At the r²SCAN+rVV10 level, triclinic CdGaAlTeS₃ (space group P1) shows a formation energy of -0.85 eV/atom.

At the DFT (r2SCAN) level, monoclinic Pd₅Ag₇ (space group C2/m) shows a formation energy of -0.07 eV/atom.

At the r²SCAN+rVV10 level, orthorhombic CsUTiTe₅ (space group Pmma) shows a formation energy of -1.02 eV/atom.

According to r²SCAN+rVV10, C3H10Cl2N2Pd (space group Pbcm) has a formation energy of -0.38 eV/atom.